| formula | space group | system | method | result |
|---|---|---|---|---|
| monoclinic V6O13 | C2/m, no. 12 | - | r2SCAN | equilibrium crystal shape (ECS) elongation 1.19; Wulff shape flatness 1.65; surface area fraction of the dominant form on the equilibrium crystal shape 48.7 %; ⟨γ⟩_Wulff 0.60 J m-2; ΔE_f (5 nm particle) -2.528 eV atom⁻¹; sphericity Ψ of the equilibrium particle shape 0.82 |
| tetragonal CuMg3Sc4(001) slab | P4/mmm, no. 123 | - | PBEsol | γ_surf 1.0 J m-2 |
| Ce4Pd3Sb8 | P-4m2 | (001) surface | r2SCAN | γ_surf 0.8 J m-2 |
| monoclinic Ba2Mg2P2O11Se | P2_1/c, no. 14 | - | r2SCAN | atomic volume 14 A^3/atom |
| Pd5Se2 | C2/c | - | r2SCAN+rVV10 | bulk elastic modulus 140 GPa |
| tetragonal Ti7ZrBa8O24 | I4mm, no. 107 | - | r2SCAN+rVV10 | theoretical bandgap 2.3 eV |
| rhombohedral Ni2BiPbO6 | R3, no. 146 | - | r2SCAN | density ρ 8.85 g/cm3; energy above the convex hull of competing phases 57 meV/atom; cohesive energy (E_coh) 4.23 eV atom⁻¹; density of states at the Fermi energy 0.26 per eV per atom |
| orthorhombic AlPtCa(101) slab | Pnma, no. 62 | slab: large | r2SCAN | r²SCAN adsorption energy of H -0.438 eV; DFT-r2SCAN CO adsorption energy -1.21 eV; r2SCAN adsorption energy of H relative to that of CO 0.77 eV |
| monoclinic IrAgTe4 | P2_1/c, no. 14 | - | r2SCAN | heat of formation -0.2 eV atom⁻¹ |
| monoclinic BiS2(010) slab | C2/m, no. 12 | atoms: as cut | HSE06, as a correction to r2SCAN+rVV10 | ionization potential from the HSE06 hybrid functional 5.35 eV; HSE06 electron affinity 3.73 eV |
| NaInCl4 | Pbcn | - | HSE06 | theoretical bandgap 4.8 eV |
| hexagonal NbHf4N5 | P-6m2, no. 187 | - | r2SCAN | density ρ 12.69 g/cm3; energy above the convex hull of competing phases 109 meV/atom; cohesive energy (E_coh) 7.27 eV atom⁻¹; density of states at the Fermi energy 0.22 per eV per atom |